Simulation summary

compound, space group, method, remark, formation energy [eV per atom]
Ba3Au2Cd2As4, P-3m1, MACE-MPA-0 (machine-learned potential), -, -0.80
lanthanum tantalate, Cmc21, r2SCAN+D3(BJ), doubtful: it includes the strain energy of another functional's geometry, -3.54
Ba2Zn3Sn, Pmm2, PET-OMat-S (machine-learned potential), -, -0.34
Li2CuAsS4, I-42m, DFT-LDA, -, -0.68